Calculated properties

| Compound | Space group | Functional | Remark | ΔE_mix vs. Fm-3m Rb2AgRhF6 and Fm-3m K2AgRhF6 [meV atom⁻¹] |
|---|---|---|---|---|
| RhAgRbKF6 | F-43m | HSE06 | doubtful: it includes the strain energy of another functional's geometry | 0.512 |